First-principles data

* CdPb2Se5SnZn [Cm, no. 8]: PBE me* 0.18 m₀
* In4GaP5 [Imm2]: PBEsol me* 0.06 m₀
* AsSSe2Tl3 [Cm, no. 8]: r²SCAN me* 0.37 m₀
* Cs4SnTe2S2 [Cmm2]: PBEsol me* 0.53 m₀
* AuBr (gold(I) bromide) [P4_2/ncm, no. 138], sheet, 3-layer slab: SCAN me* 0.69 m₀
* ZnSnO3 (zinc metastannate) [C2/m, no. 12]: PBE+D3 me* 0.15 m₀
* ordered AlIn0.5Ga0.5O3 [R3, no. 146]: PBE me* 0.29 m₀
* ordered InTe0.5Se0.5 [R3m, no. 160], sheet, 2-layer slab: revPBE+D3 me* 0.15 m₀
* BiO6SbSr [P312, no. 149]: BLYP+D4 me* 0.45 m₀
* ordered AlAs0.75P0.25 [P-43m, no. 215]: PBEsol me* 0.30 m₀
* Cu2InAlO4 [Pnnm]: revPBE me* 0.53 m₀
* ordered ZnSn0.5Ge0.5O3 [R3, no. 146]: PBEsol me* 0.19 m₀
* ordered WS0.5Se1.5 [P2/m, no. 10]: PBE (remark: doubtful) me* 0.47 m₀
* ordered Mg0.25Cd0.25Zn0.5O [Amm2, no. 38]: PBE me* 0.18 m₀
* β-hafnium nitride iodide, sheet, 2-layer slab: r²SCAN me* 0.66 m₀
* beta-GaS [P63/mmc], sheet, 4 layers: revPBE+D3(BJ) me* 0.50 m₀